Simulation summary

compound, symmetry, system, functional, remark, result
PdSn4, Ccce, at 300 K, DFT-r2SCAN, "metallic, and in good metals electrons carry most of the heat; the lattice part leaves out scattering by electrons, so may be too high", electronic thermal conductivity by Wiedemann Franz at 300 K (PBEsol) 32 W/(m K); lattice thermal conductivity (a) 2.0 W/(m K); lattice thermal conductivity (b) 0.98 W/(m K); lattice thermal conductivity (c) 1.7 W/(m K)
tau-AlMn, -, calculated at 300 K, DFT-r2SCAN, "metallic, and in good metals electrons carry most of the heat; the lattice part leaves out scattering by electrons, so may be too high", electronic thermal conductivity by Wiedemann Franz at 300 K (PBEsol) 52 W/(m K); lattice thermal conductivity 28 W/(m K); isotopically pure lattice thermal conductivity 28 W/(m K); lattice thermal conductivity in 100 nm grains 20 W/(m K); lattice thermal diffusivity 10 mm²/s; isochoric heat capacity 2.65 MJ/(m³ K); heat capacity weighted anharmonic linewidth percent of frequency 0.60
Zr2Al4C5, R-3m, at 300 K, DFT-r2SCAN, "metallic, and in good metals electrons carry most of the heat; the lattice part leaves out scattering by electrons, so may be too high", electronic thermal conductivity by Wiedemann Franz at 300 K 13 W/(m K); lattice thermal conductivity 23 W/(m K); isotopically pure lattice thermal conductivity 24 W/(m K); lattice thermal conductivity in 100 nm grains 15 W/(m K); lattice thermal diffusivity 9.4 mm²/s; isochoric heat capacity 2.40 MJ/(m³ K); heat capacity weighted anharmonic linewidth percent of frequency 0.76
Al6Fe, Cmcm, calculated at 300 K, DFT-r2SCAN, "metallic, and in good metals electrons carry most of the heat; the lattice part leaves out scattering by electrons, so may be too high", electronic thermal conductivity by Wiedemann Franz at 300 K 18 W/(m K); lattice thermal conductivity (a) 4.6 W/(m K); lattice thermal conductivity (b) 4.4 W/(m K); lattice thermal conductivity (c) 3.7 W/(m K)
Ti2Ge3Si, Pmma, calculated at 300 K, DFT-r2SCAN, "metallic, and in good metals electrons carry most of the heat; the lattice part leaves out scattering by electrons, so may be too high", electronic thermal conductivity by Wiedemann Franz at 300 K 31 W/(m K); lattice thermal conductivity (a) 16 W/(m K); lattice thermal conductivity (b) 15 W/(m K); lattice thermal conductivity (c) 7.6 W/(m K)
AlB2-type YB2, P6/mmm, at 300 K, DFT-r2SCAN, "metallic, and in good metals electrons carry most of the heat; the lattice part leaves out scattering by electrons, so may be too high", electronic thermal conductivity by Wiedemann Franz at 300 K 50 W/(m K); lattice thermal conductivity (a) 40 W/(m K); lattice thermal conductivity (b) 40 W/(m K); lattice thermal conductivity (c) 66 W/(m K)
Ti6Ge5, Ibam, calculated at 300 K, DFT-r2SCAN, "metallic, and in good metals electrons carry most of the heat; the lattice part leaves out scattering by electrons, so may be too high", electronic thermal conductivity by Wiedemann Franz at 300 K 4.2 W/(m K); lattice thermal conductivity 5.9 W/(m K); isotopically pure lattice thermal conductivity 6.3 W/(m K); lattice thermal conductivity in 100 nm grains 4.2 W/(m K); lattice thermal diffusivity 2.5 mm²/s; isochoric heat capacity 2.39 MJ/(m³ K); heat capacity weighted anharmonic linewidth percent of frequency 0.63
Hf5Si3, P63/mcm, calculated at 300 K, DFT-r2SCAN, "metallic, and in good metals electrons carry most of the heat; the lattice part leaves out scattering by electrons, so may be too high", electronic thermal conductivity by Wiedemann Franz at 300 K 20 W/(m K); lattice thermal conductivity (a) 13 W/(m K); lattice thermal conductivity (b) 13 W/(m K); lattice thermal conductivity (c) 28 W/(m K)
Pd4S, P-421c, calculated at 300 K, DFT-r2SCAN, "metallic, and in good metals electrons carry most of the heat; the lattice part leaves out scattering by electrons, so may be too high", electronic thermal conductivity by Wiedemann Franz at 300 K 13 W/(m K); lattice thermal conductivity (a) 1.5 W/(m K); lattice thermal conductivity (b) 1.5 W/(m K); lattice thermal conductivity (c) 1.6 W/(m K)